We ran HSE on pyrochlore Bi2O7Sn2 and found that its computed band gap is 3.84 eV. Measurements on Bi2O7Sn2 (phase not stated) find an optical gap of 2.75 eV (Tauc plot, hydrothermal powder, UV-vis diffuse reflectance).
When B4Fe4Pr (P42/n) is calculated with r²SCAN (remark: 4f levels left out), the computed band gap is 0.00 eV.